DFT results

Crystal, Space group, Case, Theory, Remark, Result
Ag1 Cu3 P4 Sr2, C222, "Cu-site Mn (5-fold site), substitution level 1/9", r2SCAN meta-GGA, -, ΔE_sub -0.2 eV
Al8 Hf3 Sc1, Cm, "Al-site Tl (site 2 of 4), substitution level 1/24", r2SCAN meta-GGA, -, D(E) averaged from about 0.4 eV below to about 0.4 eV above EF 0.338 states/eV per atom
Mg2Mo3O8, P63mc, "Sr substituting for Mo, 1 in 6", r2SCAN meta-GGA, doubtful: the reference from which the result counts may be unsound, ΔE_sub 1.2 eV
Sr2SbSnAs, P-1, "Ge substituting for As, 1 in 6", r2SCAN meta-GGA, -, lattice parameter a 4.536 Å; unit cell dimension b 7.157 Å; length of lattice vector c 11.28 Å; mean dopant-site bond length (CN = 6) 3.048 Å; relative change in volume per atom 0.441 %